{"compound": "Be2 Mg1 S2 Se1", "space_group": "#9", "method": "HSE06", "lowest zone-centre optic mode frequency (negative when imaginary) [cm⁻¹]": 94.78}
{"compound": "SbSO", "space_group": "I4/mmm", "system": "+1% uniaxial strain along [110]", "method": "AM05", "lowest zone-centre optic mode frequency (negative when imaginary) [cm⁻¹]": 31.96}